Computed values

crystal  space group  system  method  result  observed
orthorhombic NbW2TiO8  Cmm2  -  DFT (PBE)  E_form -2.32 eV/atom  -
rhombohedral SnPbSe2  R-3m  -  PET-OMat-S (machine-learned potential)  mean atomic volume 28.9 Å^3/atom  -
A-type yttria  P-3m1  -2% (10-10) biaxial strain  DFT (PBEsol)  cell length c 5.667 Å; calculated density 5.740 g/cm³; nearest-neighbor distance averaged over all atoms 2.245 Å; shortest bond length from O to its first coordination sphere 2.188 Å; distance from O to its farthest first-shell neighbor 2.648 Å; strain along the (10-10) plane normal 2.709 %  unstrained Y2O3 (Ia-3): density = 5.01 g/cm³ (theoretical density)
rhombohedral Si5C3Ge2  R3m  -  SCAN  density of states within about 0.2 eV of the Fermi energy 0.206 states/eV per atom  -